We ran PBE0 on substitutional H on the O site in Rb3WO3F3 (R3) (1-in-9 replacement) and found that its computed maximum bandgap in the neighbourhood of the Fermi energy is 3.635 eV, its computed energy gap between occupied and unoccupied states is 3.313 eV and its cell spin magnetic moment is 1 μB.

We ran HSE06+D3(BJ) on substitutional Mn on the Ge site in GeS2 (P42/nmc) (1-in-8 replacement) and found that its computed maximum bandgap in the neighbourhood of the Fermi energy is 1.065 eV, its computed energy gap between occupied and unoccupied states is 0.000 eV, its cell spin magnetic moment is 3 μB and its maximum local spin moment is 3.979 μB. In the lab, undoped GeS2 (amorphous) shows an optical gap of 3.15 eV.

We ran HSE on a neutral Ga-site vacancy in sodium indium gallium iodide (NaIn2GaI4) (P2/m) (supercell of 32 atoms) and found that its computed maximum bandgap in the neighbourhood of the Fermi energy is 2.016 eV and its computed energy gap between occupied and unoccupied states is 0.000 eV.

When substitutional As on the Bi site in Ca4BiTe2Br (I4/mmm) (1-in-5 replacement) is calculated with PBEsol+D3(BJ), the computed maximum bandgap in the neighbourhood of the Fermi energy is 1.097 eV and the computed energy gap between occupied and unoccupied states is 1.097 eV.

We ran vdW-DF-C09 on InGaPAs (P2221) and found that its computed maximum bandgap in the neighbourhood of the Fermi energy is 0.380 eV and its computed energy gap between occupied and unoccupied states is 0.380 eV.

We ran r²SCAN+D3(BJ)-ATM on substitutional Pd on the Mg site in wurtzite MgTe (P63mc) (1-in-36 replacement) and found that its computed maximum bandgap in the neighbourhood of the Fermi energy is 2.094 eV and its computed energy gap between occupied and unoccupied states is 0.000 eV. Measurements on undoped MgTe (β, wurtzite, P63mc) find a band gap of 3.49 eV (direct).

We ran DD-r²SCANH on substitutional Mg on the Li site in sodium lithium rhodium hydride (Na2LiRhH6) (Fm-3m) (1-in-4 replacement) and found that its computed maximum bandgap in the neighbourhood of the Fermi energy is 2.622 eV and its computed energy gap between occupied and unoccupied states is 0.000 eV.

We ran optB88-vdW on substitutional Sc on the Ag site in silver oxide (Ag2O3) (Fdd2) (1-in-12 replacement) and found that its computed maximum bandgap in the neighbourhood of the Fermi energy is 0.314 eV and its computed energy gap between occupied and unoccupied states is 0.314 eV.

When Na4NpO5 (I4/m) is calculated with r²SCAN (remark: doubtful), the computed maximum bandgap in the neighbourhood of the Fermi energy is 1.879 eV.

When cobalt silicide (CoSi31) (P1) (middle impurity pair) is calculated with HSE (remark: doubtful), the computed maximum bandgap in the neighbourhood of the Fermi energy is 0.359 eV and the computed energy gap between occupied and unoccupied states is 0.359 eV.

We ran RS-DDH on yttrium scandium indium nitride (Y3Sc2In2N7) (Imm2) and found that its computed maximum bandgap in the neighbourhood of the Fermi energy is 1.608 eV and its computed energy gap between occupied and unoccupied states is 1.608 eV.

We ran r²SCAN+SOC on Lu substituting for Ac in AcHO2 (P21) (1 in 8) and found that its computed maximum bandgap in the neighbourhood of the Fermi energy is 3.852 eV and its computed energy gap between occupied and unoccupied states is 3.852 eV.